First-principles data

B3LYP gives a sheet of 2H-WTe2 (P63/mmc) (1 layer) an electron affinity of 3.2 eV.
GGA-PBEsol gives TiMoP2 (Imm2) a bulk modulus of 192 GPa.
HSE06@PBE gives a (11-20)-oriented slab of AlBN2 (≈7-Å-thick layer) an ionization potential of 5.8 eV.
GGA-PBEsol predicts that the point defect Ge_Ga in GaHf2Sb3 (#115) (1-in-4 replacement) has a substitution energy of 0.0 eV.
MACE-MPA-0 (machine-learned potential) gives the (10-10) surface plane of GeLiTl (#186) (slab thickness = 11.7 Å) a surface energy of 0.3 J/m².
vdW-DF-cx predicts that C2SiTaTi2 (#187) has a density of states within about 0.4 eV of the Fermi level of 0.365 states/eV per atom.
GGA-PBEsol predicts that the point defect As_S (site 4 of 4) in AgLiP2S6 (#5) (with 8.33% arsenic) has a lattice constant a of 10.79 Å, a lattice constant b of 6.978 Å, a lattice constant c of 6.399 Å, a mean distance from the doped site to its nearest neighbour of 2.203 Å and a change in volume per atom of -0.726 %.
PET-OMAD-S (machine-learned potential) gives alpha-SSn an energy of formation of -0.5 eV per atom. When it is measured, the formation enthalpy is -24 kcal/mol (298 K).
GGA-PBE gives the (111) surface plane of AuCu3-type LaPb3 (slab thickness = 11.5 Å) a mean distance to the nearest neighbour of 3.399 Å, a distance between the film's outermost nuclei of 8.735 Å and a shortest distance between two atoms of 3.341 Å.
GGA-PBEsol predicts that the (001) surface plane of CoFe (#13) (slab thickness = 8.0 Å) has a surface energy of 2.9 J/m².
GGA-PBE predicts that the (11-20) surface plane of As2In3Sb (#156) (slab thickness = 8.8 Å) has an electron affinity of 4.0 eV.
GGA-PBE gives O5TiW (#31) an energy of formation of -2.5 eV per atom.